Calculated properties

InGaZnO₄ (amorphous, low density, 5.53 g/cm³), O atom (bonded to 3 Ga; 2.82 Å from the defect) at an O vacancy holding one H (charge -1; as H on metal; the missing O was bonded to 3 In and 1 Ga; nearest metals Ga at 1.9 Å, In at 2.6 Å, In at 2.7 Å, In at 3.1 Å and Ga at 3.2 Å) by LAK on r2SCAN geometries (remark: such values missed their lab check; a learned potential made the glass; metals trap two of the electrons, and in HSE06 such forms are almost never as stable as charge +1; includes a lasting rearrangement of the glass) => quadrupole coupling C_Q of ¹⁷O 5.43 MHz
a-InGaO (In:Ga = 1:1), O atom (bonded to 2 In and 1 Ga; 2.90 Å from the defect) at an O vacancy holding two H (charge +2; as one H on metal and a hydroxyl; the missing O was bonded to 2 In and 1 Ga; nearest metals Ga at 1.9 Å, In at 2.3 Å, In at 2.3 Å, Ga at 3.6 Å and In at 3.7 Å) by LAK on r2SCAN geometries (remark: such values missed their lab check; a learned potential made the glass) => quadrupole coupling C_Q of ¹⁷O 4.61 MHz
In-Ga-Zn oxide (amorphous, 5:1:3 metal atomic ratio), O atom (bonded to 3 In; 2.97 Å from the defect) at an O vacancy (charge +2; the missing O was bonded to 3 In and 1 Zn; nearest metals In at 2.3 Å, In at 2.3 Å, Zn at 2.6 Å, In at 2.6 Å and In at 3.7 Å) by HSE06 on r2SCAN geometries (remark: such values missed their lab check; a learned potential made the glass) => quadrupole coupling C_Q of ¹⁷O 5.45 MHz
a-InGaO (In:Ga = 1:5), O atom (bonded to 3 Ga; 3.97 Å from the defect) at interstitial H (charge +1; as a hydroxyl; nearest metals Ga at 2.5 Å, Ga at 2.5 Å, Ga at 2.7 Å, Ga at 2.8 Å and Ga at 3.1 Å) by LAK on r2SCAN geometries (remark: such values missed their lab check; a learned potential made the glass) => quadrupole coupling C_Q of ¹⁷O 4.91 MHz
In-Ga-Zn oxide (amorphous, 1:3:2 metal atomic ratio), O atom (bonded to 1 Ga and 3 Zn; to 4 Zn without the defect; 3.45 Å from the defect) at interstitial H (charge +1; as a hydroxyl; nearest metals Ga at 2.5 Å, Zn at 2.7 Å, In at 2.8 Å, Ga at 3.4 Å and Ga at 3.4 Å) by LAK on r2SCAN geometries (remark: such values missed their lab check; a learned potential made the glass) => quadrupole coupling C_Q of ¹⁷O 4.75 MHz
In-Ga-Zn oxide (amorphous, 1:2:1 metal atomic ratio), O atom (bonded to 1 In, 1 Ga and 1 Zn; 3.39 Å from the defect) at an O vacancy (charge 0; the missing O was bonded to 2 Ga and 1 Zn; nearest metals Ga at 1.5 Å, Ga at 1.6 Å, Zn at 2.1 Å, Zn at 3.4 Å and Ga at 3.5 Å) by LAK on r2SCAN geometries (remark: such values missed their lab check; a learned potential made the glass) => quadrupole coupling C_Q of ¹⁷O 4.62 MHz
In-Ga-Zn oxide (amorphous, 1:1:2 metal atomic ratio), O atom (bonded to 1 In and 3 Zn; to 1 In and 2 Zn without the defect; 3.19 Å from the defect) at interstitial H (charge -1; as a hydroxyl; nearest metals Zn at 2.3 Å, Zn at 2.5 Å, Zn at 2.6 Å, In at 2.9 Å and Zn at 2.9 Å) by HSE06 on r2SCAN geometries (remark: such values missed their lab check; a learned potential made the glass; it may ionize in a larger cell; metals trap two of the electrons, and in HSE06 such forms are almost never as stable as charge +1; includes a lasting rearrangement of the glass) => quadrupole coupling C_Q of ¹⁷O -3.55 MHz
In-Ga-Zn oxide (amorphous, 2:1:2 metal atomic ratio), O atom (bonded to 1 In, 1 Ga and 3 Zn at 1.95 to 2.46 Å), melt-quench model no. 3, without defects by r2SCAN with semicore states (remark: such values missed their lab check; a learned potential made the glass) => quadrupole coupling C_Q of ¹⁷O 2.62 MHz
a-GaZnO (Ga:Zn = 5:1), O atom (bonded to 2 Ga and 1 Zn; 3.54 Å from the defect) at interstitial H (charge -1; as H on metal; nearest metals Ga at 1.7 Å, Ga at 2.0 Å, Ga at 2.5 Å, Zn at 2.9 Å and Ga at 3.1 Å) by LAK on r2SCAN geometries (remark: such values missed their lab check; a learned potential made the glass; usually not the lowest form at this charge) => quadrupole coupling C_Q of ¹⁷O 5.01 MHz
In-Ga-Zn oxide (amorphous, 4:2:3 metal atomic ratio), O atom (bonded to 2 In and 2 Ga; 3.08 Å from the defect) at an O vacancy holding one H (charge -1; as H on metal; the missing O was bonded to 1 In, 1 Ga and 1 Zn; nearest metals Zn at 1.8 Å, In at 1.8 Å, In at 2.8 Å, In at 2.9 Å and Ga at 3.1 Å) by HSE06 on r2SCAN geometries (remark: such values missed their lab check; a learned potential made the glass; metals trap two of the electrons, and in HSE06 such forms are almost never as stable as charge +1; the sign means little, as η is near 1) => quadrupole coupling C_Q of ¹⁷O 2.00 MHz
a-InGaO (In:Ga = 2:1), O atom (bonded to 2 In and 1 Ga at 1.83 to 2.20 Å), melt-quench model no. 1, without defects by r2SCAN with semicore states (remark: such values missed their lab check; a learned potential made the glass) => quadrupole coupling C_Q of ¹⁷O 5.35 MHz
a-InZnO (In:Zn = 2:1), O atom (bonded to 3 In and 1 Zn; 3.82 Å from the defect) at an O vacancy holding one H (charge +1; as H on metal; the missing O was bonded to 2 In and 2 Zn; nearest metals In at 2.1 Å, Zn at 2.2 Å, Zn at 2.6 Å, In at 2.6 Å and Zn at 3.3 Å) by r2SCAN (remark: such values missed their lab check; a learned potential made the glass) => quadrupole coupling C_Q of ¹⁷O 3.01 MHz, field-gradient asymmetry η 0.14